With PET-OMat-S+D3(BJ) (machine-learned potential), we obtain for MoSTe in R3m an atomic volume of 20 Å3/atom.